Calculated properties

We ran RPBE//rev-vdW-DF2 on the reaction Rh(C2H4)2(acac)* → Rh(CH3C(O)CHC(CH2)O)(C2H4)2* + H* on Rh(211) precovered with 7.3 CO per nm² (1.78 nm² cell, acac: acetylacetonate) (remark: the reactant is unbound in this method, so this means little) and found that its activation barrier from the adsorbed reactant is 2.09 eV.

We ran rev-vdW-DF2 on the reaction Ir(EtCp)(chd)* → Ir(cyclo[CH2CHCHCHCHCH])(EtCp)* + H* on Ir(111) precovered with 3.7 NH per nm² (1.61 nm² cell, chd: 1,3-cyclohexadiene) (remark: this method missed its lab check on clean surfaces' barriers; the layer has a lower arrangement that the search missed; the search may have missed a lower arrangement of the layer) and found that its activation barrier from the adsorbed reactant is 0.98 eV.

When the reaction H2* → 2 H* on Mo(321) precovered with 1.8 PhEt per nm² (1.67 nm² cell, PhEt: ethylbenzene) is calculated with r2SCAN+rVV10//rev-vdW-DF2 (remark: the same calculation in rev-vdW-DF2 missed its lab check on clean surfaces' barriers; it may split as it lands), the activation barrier from the adsorbed reactant is 0.00 eV.

We ran r2SCAN+rVV10//rev-vdW-DF2 on the reaction Ru(CH3)Cp(CO)2* → Ru(CH3)(CO)2* + (Cp)* on Ru(0001) precovered with 10.1 O per nm² (A = 1.59 nm²) (remark: the same calculation in rev-vdW-DF2 missed its lab check on clean surfaces' barriers; DFT didn't follow the whole path) and found that its activation barrier from the adsorbed reactant is 2.48 eV and its energy of the transition state relative to the gas-phase reactant is 0.65 eV.